With a learned potential, at 300 K with vibrations, on a structure that the potential relaxed and DFT didn't, we obtain for Tb3HgTl2 (P4/mmm, tetragonal) a mean atomic volume at T = 300 K from a machine-learned force field with lattice vibrations of 26.09 Å³ per atom.
Calculations on Y3MgN (Cmcm, orthorhombic) with r2SCAN+rVV10 yield a ρ_calc of 4.31 g/cm3, a decomposition energy (negative if stable) of 82 meV per atom, an energy of cohesion of 4.71 eV atom⁻¹ and a total DOS at the Fermi energy of 0.71 per eV per atom.
Calculations on Hg3I (Fdd2, orthorhombic) with r2SCAN+rVV10 yield a hyperbolic bandwidth of 0.58 eV, a chroma of 1, a CIELAB L* of 67, a CIELAB a* of 1, a CIELAB b* of 1 and a lowest plasma energy ħω_p over all polarisations of 1.61 eV.
With r2SCAN meta-GGA, we obtain for ordered Cd0.5Zn0.5GeO3 (R3, rhombohedral) (temperature: 300, carriers: electrons, doping: 19) an AMSET electron mobility along the second-best axis at 300 K of 166 cm²/(V s), a POP share of the total electron scattering rate at 300 K (pure crystal) of 82 %, an electron mobility at n = 10¹⁹ cm⁻³ and 300 K (AMSET) of 160 cm²/(V s), an n-type electrical conductivity from AMSET at a carrier density of 10¹⁹ cm⁻³ and T = 300 K of 257 S/cm, a ZT at optimal n-type doping (T = 300 K, assumed κL) of 0.08 and an electron DP constant of 8.1 eV.